Computed values

| Compound | Symmetry | Case | Method | Remark | Result | measured |
|---|---|---|---|---|---|---|
| orthorhombic ZnNiMnO₄ | Imma | - | r²SCAN+U | - | mean atomic volume 10 Å³ per atom | - |
| tetragonal ordered BeGe₀.₅Si₀.₅As₂ | I4̄ | - | hybrid DFT (HSE06) | - | calculated band gap E_g 1.3 eV | - |
| rhombohedral Zr₆CN₃ (101̄7) surface | R3 | - | r²SCAN+rVV10 | - | surface energy σ 2.5 J/m² | - |
| orthorhombic La₂Fe₂Te₅ | Cmc2₁ | - | DFT (r2SCAN) | - | mass per unit volume 6.63 g/cc; formation energy ΔE_cp relative to the most competing phases 74 meV atom⁻¹; cohesive energy per atom 4.21 eV per atom | - |
| tetragonal SrMg₂UN₄ | I4/mmm | - | DFT (r2SCAN) | - | mass per unit volume 6.56 g/cc; cohesive energy per atom 4.87 eV per atom | - |
| calcite-type nickelous carbonate | - | - | r²SCAN+U | - | elastic shear modulus 77 GPa; Young's modulus 197 GPa | - |
| tetragonal Ca₇Bi₃O₂ (001) surface | I4/mmm | - | r²SCAN+rVV10 | - | WF 2.2 eV | - |
| monoclinic Ba₃Si₂As₄ | C2/c | - | DFT (r2SCAN) | - | ε_∞ (r2SCAN) 8.65 | - |
| orthorhombic Mo₂Si | Fddd | - | DFT (r2SCAN) | - | mass per unit volume 8.44 g/cc; formation energy ΔE_cp relative to the most competing phases 41 meV atom⁻¹; cohesive energy per atom 5.63 eV per atom; Fermi-level density of states 0.52 per eV per atom | - |
| monoclinic Na₂ZnSnO₄ | Pc | - | DFT (r2SCAN) | - | bulk elastic modulus 69 GPa | - |
| rutile titanium(IV) oxide | P4₂/mnm | - | DD-r²SCANH | - | calculated band gap E_g 3.5 eV | band gap = 3.0 eV (rutile) |
| Li2CuO2 | Immm | - | DFT (r2SCAN) | - | elastic shear modulus 50 GPa; Young's modulus 129 GPa | - |
| PbSnTe2 | R-3m | - | derived from perturbation theory for the dielectric response (r²SCAN) | - | maximum principal refractive index n_max 5.78; ⟨Z*⟩(Sn) 6.57 e | - |
| Zr6MnZn5 | Immm | (100) surface, no spin | DFT (r2SCAN) | - | surface energy σ 1.8 J/m² | - |
| Ti3Ta2C4 | P-3m1 | - | DFT (r2SCAN) | - | mass per unit volume 8.98 g/cc; formation energy ΔE_cp relative to the most competing phases 10 meV atom⁻¹; cohesive energy per atom 7.62 eV per atom; Fermi-level density of states 0.20 per eV per atom | - |
| cubic TaVCo₄ | F4̄3m | - | DFT (r2SCAN) | - | formation energy per atom -0.1 eV per atom | - |
| tetragonal SrCu₂O₂ | I4₁/amd | - | hybrid DFT (HSE06) | - | HSE06 BTE lattice thermal conductivity κ_L in the best-conducting direction at 300 K 2.44 W/(m K) | - |
| tetragonal Tl₂SeBr₂Cl₄ | I4/m | - | HSEsol | - | static k value 22 | - |
| tetragonal BaLaMgRuO₆ (211) surface | I4̄ | - | DFT (r2SCAN) | may be polar | surface energy σ 1.4 J/m² | - |
| rhombohedral PbBi₂Se₄ | R3̄m | - | HSE06+D3 | - | mean atomic volume 27 Å³ per atom | - |
| La3AlC3 | Pnma | - | DFT (r2SCAN) | - | luminous transmittance in daylight (10 nm film) 29 %; −ε_1/ε_2 at 633 nm 0.00; 633 nm reflectivity 44 %; 633 nm reflectivity contrast between light polarizations 4 points; imaginary part of the interband dielectric function averaged over 800–2500 nm 8.3; average C_abs/V of a small sphere in water (λ = 700–1350 nm) 2.76 μm² per μm³ | - |
| tetragonal CuAl₂Se₄ | I4̄ | - | r²SCAN+rVV10 | - | elastic shear modulus 12 GPa; Young's modulus 33 GPa | - |
| Zr11VO24 | P1 | - | DFT (r2SCAN) | - | min ω_opt(Γ) 94 cm-1 | - |
| FeSi-type PdGa | - | - | DFT (r2SCAN) | - | r2SCAN-calculated λ × mean-squared phonon energy 73 meV²; ω_log (r2SCAN) 14.2 meV | - |